## MgFe3(P2O7)2 (P21/c, monoclinic)
r2SCAN+U shifted to the HSE06 gap results
optical absorption edge at 1 μm⁻¹ (direct transitions only): 4.63 eV
computed energy difference ΔE (absorption onset minus band gap): 1.07 eV
optical absorption edge at 10 μm⁻¹ (direct transitions only): 6.58 eV
direct optical absorption coefficient α at λ = 589 nm: 0.00 per μm
ideal PCE at 0.5 μm absorber thickness (direct transitions only): 0.0 %

## RaHBr (P4/nmm, tetragonal)
r2SCAN+rVV10 results
valence-band separation Ev1 − Ev2: 0.48 eV

## CsLiScBr5 (cesium lithium scandium bromide) (C2/c, monoclinic)
r2SCAN+rVV10 results
nearest-neighbour bond length d(Li–Br): 2.50 angstrom
nearest-neighbour bond length d(Sc–Br): 2.64 angstrom
nearest-neighbour bond length d(Cs–Br): 3.47 angstrom

## intermetallic Hf2Pd9Bi (P4/mmm, tetragonal)
r²SCAN results
density of states at the Fermi level with spin-orbit coupling: 0.24 per eV per atom

## Co(O2)F2 (P2/c, monoclinic)
r2SCAN+U+rVV10 results
magnitude of e²qQ/h at the O site: 8.85 MHz
highest O NQR frequency: 2.66 MHz
Vzz(F): -3.85 ×10²¹ V/m²
ηQ(F): 0.02

## Rb4CePu3S8 (R-3m)
r2SCAN+rVV10 results
occupation n_5f per Pu atom: 5.3
centroid of the occupied Pu 5f PDOS (E_VBM = 0): -1.08 eV
occupation n_3p per S atom: 4.8
centroid of the occupied S 3p PDOS (E_VBM = 0): -3.17 eV

## Nb2Ni3Se8 (niobium nickel selenide) (Pbam, orthorhombic)
r²SCAN results
electron effective mass along the a axis: 0.36 mₑ
b-axis electron effective mass: 0.78 mₑ
me* along c: 0.98 mₑ

## CsYCrCl6 (cesium yttrium chromium chloride) (C2, monoclinic)
r2SCAN+U+rVV10 results
CBM effective mass: 18.00 mₑ

## RhSb (rhodium antimonide) (P63/mmc, hexagonal)
r²SCAN results
DOS at the Fermi level: 0.43 per eV per atom

## CsCoMnCl6 (cesium cobalt manganese chloride) (C2, monoclinic)
r2SCAN+U+rVV10 results
average Bader volume per Cs atom: 38.6 Å³
average Bader volume per Co atom: 10.5 Å³
average Bader volume per Mn atom: 9.5 Å³
average Bader volume per Cl atom: 30.0 Å³

## K2TmPuO6 (Fm-3m)
HSE06 results
remark: 4f levels left out
computed minimum direct energy gap: 3.14 eV

## Rb3BAs2 (C2/c, monoclinic)
r2SCAN+rVV10 results
convex hull distance ΔE_hull: 0.0 meV per atom
cohesive energy: 2.99 eV atom⁻¹
theoretical density: 3.41 g/cc
measured: density = 3.334 g/cm³ (monoclinic, single crystal, X-ray density)

## Ba2MnO4 (barium manganese oxide) (I4/mmm, tetragonal)
r2SCAN+U results
bulk-to-shear modulus ratio: 1.92
speed of sound (longitudinal): 5.37 km/s
transverse sound velocity: 2.98 km/s
average acoustic velocity: 3.32 km/s
Debye temperature: 404 K
κ_min: 1.1 W/mK

## TiGeO4 (Cmmm, orthorhombic)
r²SCAN results
elastic modulus c11: 486 GPa
elastic modulus c12: 1.9 GPa
elastic modulus c13: 199 GPa
elastic modulus c22: 523 GPa
elastic modulus c23: 128 GPa
elastic modulus c33: 546 GPa

## Y5PtAg4 (P4/mmm)
r²SCAN results
PDOS(EF) of yttrium 4d orbitals per eV per atom of Y: 0.77
PDOS(EF) of platinum 5d orbitals per eV per atom of Pt: 0.22
PDOS(EF) of silver 4d orbitals per eV per atom of Ag: 0.061

## Mn3NiRh2As3 (Amm2)
r²SCAN results
occupation n_4s per As atom: 1.6
occupied As 4s band center relative to the Fermi level: -12.63 eV
occupation n_4p per As atom: 3.9
occupied As 4p band center relative to the Fermi level: -4.95 eV